DFT results

Ag2 C2 O6 Zn1 in P-3 | LDA (remark: doubtful) | hole effective mass (harmonic mean over directions) 1.957 m0
CuAsN2 in I-42d | M06-HF | calculated E_gap 9.50 eV
MoC in P63/mmc | PBEsol | mass density 8.742 g/cc | avg. NN distance rNN 2.190 Å | unit-cell parameter a 2.887 Å | lattice parameter c 5.681 Å | average distance from the C site to its 6 nearest neighbors 2.190 Å; vs expt.: MoC (phase not stated): density 8.5 g/cm³ (pycnometry)
H6 In1 Li1 Rb2 in Fm-3m | r2SCAN | transverse elastic wave velocity in the polycrystal 2.435 km s⁻¹ | θD from elastic constants 329.2 K
MgNi2Al in P63/mmc | mBEEF | formation enthalpy -0.39 eV per atom
Ag2 F6 Pt1 in P-3m1 | LDA | calculated Eg (direct) 1.952 eV
Sr4Te3 in R-3m, -1.6% uniaxial strain along [1-100] | MACE-MPA-0+D3(BJ) (machine-learned potential) | volume per atom 39.9 Å^3/atom
Li7 O6 Ta1 in R3, shear strain of +0.75% between the [0001] and [11-20] directions | DSH | calculated E_gap 7.77 eV